DFT results

Crystal & Space group & Case & Method & Result \\
\hline
Hf6CrSn2 & P-62m & +1.2% biaxial strain in the (10-10) plane & MACE-MPA-0 (machine-learned potential) & energy relative to the unstrained cell 2.865 meV/atom; mean in-plane stress, positive in tension 1.813 GPa \\
Ba3SrNb2O9 & P63/mmc & +1% biaxial strain in the (0001) plane & GGA-PBEsol & energy relative to the unstrained cell 1.487 meV/atom; mean in-plane stress, positive in tension 1.675 GPa \\
Cd3STe2 & Imm2 & -3% biaxial strain in the (001) plane & GGA-PBEsol & energy relative to the unstrained cell 8.256 meV/atom; mean in-plane stress, positive in tension -1.428 GPa \\
Ga6PAs5 & C2 & +2% uniaxial strain along [100] & SevenNet-0 (machine-learned potential) & energy relative to the unstrained cell 1.993 meV/atom; uniaxial stress, positive in tension 1.384 GPa \\
Mn6B2Si & Immm & -0.8% biaxial strain in the (100) plane & MACE-MPA-0 (machine-learned potential) & energy relative to the unstrained cell 1.352 meV/atom; mean in-plane stress, positive in tension -2.837 GPa \\
In5GaAlN7 & R3m & -1% uniaxial strain along [0001] & GGA-PBEsol & energy relative to the unstrained cell 1.343 meV/atom; uniaxial stress, positive in tension -3.557 GPa \\
Sn2Te3 & P1 & -0.5% biaxial strain in the (001) plane & GGA-PBEsol & energy relative to the unstrained cell 0.299 meV/atom; mean in-plane stress, positive in tension -0.302 GPa \\
Si2H2Cl4 & P2_1/c & +1.5% uniaxial strain along [001] & rVV10 & energy relative to the unstrained cell 0.113 meV/atom; uniaxial stress, positive in tension 0.107 GPa \\
tetragonal potassium metaniobate & - & +2% biaxial strain in the (110) plane, other dimensions held & GGA-PBEsol & energy relative to the unstrained cell 8.859 meV/atom; mean in-plane stress, positive in tension 5.604 GPa \\
W2MoCo3 & Pmm2 & +2.4% biaxial strain in the (010) plane & PET-OMat-S (machine-learned potential) & energy relative to the unstrained cell 7.861 meV/atom; mean in-plane stress, positive in tension 3.705 GPa \\
Sn3Ge2Si7 & P3m1 & -2% biaxial strain in the (11-20) plane & GFN1-xTB (tight binding) & energy relative to the unstrained cell 6.821 meV/atom; mean in-plane stress, positive in tension -2.216 GPa \\
CuAu-type copper indium disulfide & - & +1.6% biaxial strain in the (001) plane, other dimensions held & LDA & energy relative to the unstrained cell 5.575 meV/atom; mean in-plane stress, positive in tension 2.691 GPa \\